We ran DFT-r2SCAN on GaN2Zn [P3m1] and found that its atomic volume is 12.2 A^3/atom. When GeNbO6Sc [P42nm] is calculated with DFT-r2SCAN, the formation energy is -2.78 eV atom⁻¹. We ran DFT-r2SCAN on O4RuZr [P-1] and found that its maximum local magnetic moment is 1.10 Bohr magnetons, its saturation magnetisation μ_0M_s is 0.01 T and its Fermi-level spin polarization magnitude is 2 %. When MgNa4O6W(1 0 -2) surface [C2/c] is calculated with r2SCAN+rVV10, the E_surf is 0.95 J/m^2. We ran the learned potential PET-MAD, at its own relaxed structure and not DFT's on MgGeP2 [P-4m2] and found that its MLIP-relaxed volume is 22.13 A^3/atom, its formation energy from a machine learning potential at its own optimized geometries is -0.346 eV atom⁻¹ and its MLIP energy above competing phases (MLIP-relaxed structures) is 55 meV atom⁻¹. We ran DFT-r2SCAN on C2Hf3Pt [Cmcm] and found that its net magnetic moment μ is 0.00 μ_B/atom. When the (21-30) surface of Fe7B3 [P63mc] is calculated with DFT-PBEsol, the E_surf is 3.14 J/m^2. We ran r2SCAN+rVV10 on S5Sc2Ta [P-3] and found that its formation energy is -1.76 eV atom⁻¹. We ran r2SCAN+U on colquiriite-type CaF6FeLi and found that its formation energy is -3.31 eV atom⁻¹. We ran DFT-r2SCAN on Fe7Os2Y3 [R-3m] and found that its K0 is 109 GPa. We ran r2SCAN+rVV10 on MgRb2SnTe4 [I-42m] and found that its formation energy is -0.92 eV atom⁻¹. We ran DFT-r2SCAN on O3TaTl [P4mm] and found that its atomic volume is 16.1 A^3/atom. We ran DFT-r2SCAN on CoIr7 [Fm-3m] and found that its formation energy is 0.00 eV atom⁻¹. When Lu2O6Ru [P321] is calculated with DFT-r2SCAN, the maximum local magnetic moment is 1.30 Bohr magnetons, the saturation magnetisation μ_0M_s is 0.20 T, the Fermi-level spin polarization magnitude is 100 % and the energy change from FM to the most stable non-FM ordering is 17 meV per magnetic atom. We ran DFT-r2SCAN on Mg5Ni2O8 [P-3m1] and found that its G is 67 GPa and its elastic modulus is 165 GPa. When Fe3H [P4/nmm] (double counting: fixed, kelvin: 600) is calculated with PBEsol+DMFT at 600 K with a fixed double counting, paramagnetic, the DMFT spectral gap in the paramagnetic state is 0.0 eV, the largest PM-state long-lived site magnetic moment along one axis calculated with DMFT is 1.90 Bohr magnetons and the maximum instantaneous local moment along a single axis (DMFT) is 2.40 Bohr magnetons. We ran DFT-r2SCAN on LiN2ScZn [P3m1] and found that its atomic volume is 10.2 A^3/atom. We ran DFT-r2SCAN on Ca2FeGaO5 [Ima2] and found that its net magnetic moment μ is 0.00 μ_B/atom. When HfNi2O5 [Pbam] is calculated with DFT-HSE06, the calculated Eg is 1.96 eV. We ran DFT-r2SCAN on Cu6SnZn [P21/m] and found that its crystal density is 9.05 g/cc, its ΔE vs. competing phases is 28 meV atom⁻¹, its cohesive energy Ec is 3.52 eV atom⁻¹ and its density of states at the Fermi level is 0.27 per eV per atom. We ran DFT-r2SCAN on CoMnN2 [I-42d] and found that its K0 is 170 GPa. When GeMnNi2O6 [P1] is calculated with r2SCAN+U, the calculated Eg is 0.36 eV. When Ag2BaO8Te2 [P1] is calculated with DFT-r2SCAN, the formation energy is -1.23 eV atom⁻¹. When As2LaMn2NdTe2 [Pmm2] is calculated with the RPA on the spins' coupling (on r2SCAN+U's orbitals), the RPA ferromagnetic stabilization energy is -267 meV per magnetic atom. When MgRu5 [Pbcm] is calculated with DFT-r2SCAN (remark: the magnetic order is undecided), the maximum local magnetic moment is 0.39 Bohr magnetons, the saturation magnetisation μ_0M_s is 0.02 T, the Fermi-level spin polarization magnitude is 2 % and the energy change from FM to the most stable non-FM ordering is 0.0 meV per magnetic atom. We ran DFT-r2SCAN on Fe3CoB3 [C2/m] and found that its maximum local magnetic moment is 2.41 Bohr magnetons, its saturation magnetisation μ_0M_s is 1.50 T, its Fermi-level spin polarization magnitude is 47 % and its energy change from FM to the most stable non-FM ordering is 34 meV per magnetic atom. We ran r2SCAN+rVV10 on Hf2O6Sn [P-3m1] and found that its calculated Eg is 2.59 eV. When ZnTiN2 [Pmc21] is calculated with DFT-HSE06, the calculated Eg (direct) is 3.74 eV. We ran DFT-r2SCAN on SrTeF6 [Pna21] and found that its formation energy is -2.99 eV atom⁻¹. When Mo4Si [Cmmm] is calculated with DFT-r2SCAN, the calculated Eg is 0.00 eV. We ran r2SCAN+rVV10 on HgO3Re [Pn-3] and found that its net magnetic moment μ is 0.00 μ_B/atom. When BiCoO6Y [Pbcn] is calculated with r2SCAN+U+rVV10, the maximum local magnetic moment is 0.92 Bohr magnetons, the saturation magnetisation μ_0M_s is 0.00 T and the energy change from FM to the most stable non-FM ordering is -2 meV per magnetic atom.